First-principles data

As measured, WTe2 (1T', 6-layer polytype) has a band gap of 0.06 eV (quantum spin Hall monolayer on bilayer graphene/6H-SiC, ARPES). Calculations on 2H-WTe₂ [P6₃/mmc] (-1.5% biaxial strain in the (0001) plane) with rev-vdW-DF2 yield a theoretical widest gap in the density of states around EF of 0.731 eV and a theoretical ε(lowest unoccupied) − ε(highest occupied) of 0.731 eV.